PET-OMat-S (machine-learned potential) gives TiAlH6 (R-3) (remark: doubtful: it relaxed to a cell whose proportions differ from the given one's by over 8%) a volume of 9 Å³ per atom.
HSE gives LaNiAgGa (R3m) (on the lattice of LaNiCuGa) (remark: without LO-TO splitting) a top optical phonon of 223 cm⁻¹.
r²SCAN predicts that RuCuZn (P4/nmm) (on the lattice of RuCuAl) (remark: without LO-TO splitting) has a top optical phonon of 283 cm⁻¹.
r²SCAN predicts that NbW2Mo9 (Immm) (+1.5% biaxial strain in the (010) plane, other dimensions held) has a mean distance to the nearest neighbour of 2.733 Å, a shortest distance from W to its first shell of neighbours of 2.743 Å and a longest distance from W to its first shell of neighbours of 2.781 Å.
In experiments on unstrained CdSe (zincblende, F-43m), the zone-centre TO phonon is 169 cm⁻¹ (300 K). r²SCAN predicts that cubic CdSe (F-43m) (-3% biaxial strain in the (110) plane) (remark: without LO-TO splitting) has a top optical phonon of 172 cm⁻¹.
r²SCAN predicts that HfTiO4 (I41md) (+3.6% uniaxial strain along [001]) has a lowest optical phonon at the zone centre (negative if imaginary) of -70.78 cm⁻¹.
PBEsol+D3(BJ) predicts that InAlPAs (R3m) (+1% biaxial strain in the (0001) plane) has a theoretical band gap of 1.3 eV.
HSE gives Co6Zn3Sn2Pb (Immm) a theoretical band gap of 0.0 eV.